Simulation summary

Q: What does TASK give for O vacancy in the vicinity of the a-SiO2/a-La2O3 interface (at a depth of 2.4 Å in amorphous La2O3 from interface 1, 3-fold coordinated by La) (remark: one site in one model; shallow levels aren't counted; a charge that is stable in HSE06 wasn't tried in r2SCAN; a lower structure may be missing; a broken-symmetry spin state)?
A: The stable charge state at the VBM of amorphous La2O3 is 2 e and the stable charge state with the Fermi level at the conduction band minimum of a-La2O3 is -2 e.